Calculated properties

r2SCAN predicts that AgPtCu2 (space group P2/c) has a shortest distance from Pt to its first shell of neighbours of 2.627 Å and a longest distance from Pt to its first shell of neighbours of 2.794 Å.
PBEsol predicts that monoclinic Pt3TeSe3S2 (space group #8) has a shortest distance from Pt to its first shell of neighbours of 2.393 Å and a longest distance from Pt to its first shell of neighbours of 2.650 Å.
r²SCAN+D3(BJ) predicts that monoclinic SnPt3S3Se5 (space group #6) has a shortest distance from Pt to its first shell of neighbours of 2.404 Å and a longest distance from Pt to its first shell of neighbours of 2.522 Å.
r2SCAN predicts that monoclinic iridium platinum palladium silicide IrPt2PdSi4 (space group #6) has a shortest distance from Pt to its first shell of neighbours of 2.415 Å and a longest distance from Pt to its first shell of neighbours of 2.960 Å.
PBEsol predicts that monoclinic Fe-Pt-Pd compound Fe2Pt3Pd7 (space group #12) has a shortest distance from Pt to its first shell of neighbours of 2.653 Å and a longest distance from Pt to its first shell of neighbours of 2.760 Å.
r2SCAN gives monoclinic palladium platinum copper oxide PdPtCu2O4 (space group #10) a shortest distance from Pt to its first shell of neighbours of 1.922 Å and a longest distance from Pt to its first shell of neighbours of 1.922 Å.